| crystal | symmetry | system | functional | result |
|---|---|---|---|---|
| HfZrNbSe₆ | P3m1 | - | DFT-LDA | D(E) averaged from about 0.2 eV below to about 0.2 eV above EF 0.343 states/eV per atom |
| Fe₂Co₃ | I4/mmm | - | DFT (PBE) | D(E) averaged from about 0.2 eV below to about 0.2 eV above EF 0.690 states/eV per atom; spin polarization around the Fermi energy -58.54 %; highest spin magnetic moment among all atomic sites 2.723 μB |
| TiMoCN | P3m1 | uniaxial strain ∥ [1-100]: -0.5% | AM05 | D(E) averaged from about 0.2 eV below to about 0.2 eV above EF 0.359 states/eV per atom; strain energy per atom 0.379 meV per atom; uniaxial stress (+ tensile, − compressive) -2.470 GPa |
| orthorhombic nickel germanide | - | (001) in-plane biaxial strain of +2% | DFT (PBE) | D(E) averaged from about 0.2 eV below to about 0.2 eV above EF 0.302 states/eV per atom; average in-plane stress (σxx + σyy)/2 (tensile > 0) 4.035 GPa |